Computed values

Calculations on trigonal Al3Rh2 in P-3m1 with PBEsol yield a density of states N(E) averaged over approximately EF ± 0.4 eV of 0.510 states/eV per atom. With PBEsol, we obtain for the (010) surface of HgZnSSe in Pm (10.1 Å film) an ionization energy of 5.63 eV. Calculations on rhombohedral Cu2MgSe2(11-20) in R-3m (11.7 Å slab) with optB86b-vdW (remark: doubtful: it includes the strain energy of another functional's geometry) yield a surface energy per unit area of 0.64 J/m². With PET-OMAD-S (machine-learned potential), we obtain for a neutral Y vacancy in Y2Sc2CSb2 in I4/mmm (35-atom cell, from the pure elements) an E_form of 2.29 eV. With PBEsol, we obtain for Ti4SnSiN2 in P-6m2 a density of states N(E) averaged over approximately EF ± 0.4 eV of 0.563 states/eV per atom. Calculations on monoclinic BaGe4Sb4Sr in P2/m with r2SCAN yield an elastic-constant Debye temperature TD of 211.8 K. Calculations on monoclinic potassium hexabromoosmate(110) in C2/m (17.6 Å slab) with HSE06 yield an ionization energy of 6.16 eV. Calculations on rhombohedral Ag3Mg4Sn(11-20) in R-3m (7.1 Å slab) with LDA yield a vacuum work function of 3.85 eV. Calculations on a Na dopant on an Al site (Na_Al) (site 1 of 2) in monoclinic strontium dialuminate in C2/c (1 out of 8) with DD-r2SCANH yield a calculated E_gap (HOMO-LUMO) of 5.010 eV, a net spin magnetic moment per cell of 2 μB and a max. atomic spin moment ms of 0.781 μB. Calculations on hexagonal scandium monoselenide(11-20) in P-6m2 (16.3 Å slab) with r2SCAN+rVV10 yield a density of states N(E) averaged over approximately EF ± 0.2 eV of 0.957 states/eV per atom. Calculations on tetragonal N3V4 in I4/mmm with PBEsol yield an E_f of -1.17 eV per atom. Calculations on hexagonal AsGe2Pd6(10-10) in P-62m (11.9 Å slab) with r2SCAN yield an average distance from each atom to its closest neighbor of 2.500 angstrom, a film thickness (nucleus to nucleus) of 10.00 angstrom and a minimum nearest-neighbour distance of 2.438 angstrom. With PBEsol, we obtain for a Ge dopant on an Al site (Ge_Al) (next to 3 N) in trigonal Al3As2Ga3N4 in P3m1 (1 out of 9) a density of states N(E) averaged over approximately EF ± 0.4 eV of 0.101 states/eV per atom. With PBEsol, we obtain for orthorhombic Mo3Nb2Ta in Pmma an elastic-constant Debye temperature TD of 358.4 K. Calculations on rhombohedral Mg2SSe4Zn3(11-20) in R3m (6.0 Å slab) with HISS yield a conduction band minimum below the vacuum level of 3.06 eV. Calculations on cubic AgAuMgTi(110) in F-43m (4.6 Å slab) with PBEsol yield a vacuum work function of 4.21 eV.